{"formula": "amorphous SiO₂ surface bearing 4.1 OH groups per nm²", "case": "reaction O-H* + Hf(NMe2)4 → O-Hf(NMe2)3* + HNMe2 (Hf(NMe2)4 = tetrakis(dimethylamido)hafnium) at a full inhibitor layer of butyltrihydroxysilane (bound by Si(nBu)(OH)3 + H* → SiC4H11O2* + H2O; 2.8 per nm²), less one molecule per cell,, in-plane cell area 1.45 nm², pressure of the gas 10 Pa", "xc": "transition-state theory on optB88-vdW//r2SCAN+rVV10", "remark": "not checked against measurements; from a constrained structure, not a true saddle; one patch of a glass that a learned potential made; the slab has a lower form; with estimated vibrations", "log10 of the net turnover frequency in s⁻¹ at 150 °C, neglecting competing reactions": 4.1, "log10 of the net turnover frequency in s⁻¹ at 250 °C, neglecting competing reactions": 4.1, "log10 of the net turnover frequency in s⁻¹ at 350 °C, neglecting competing reactions": 4.0}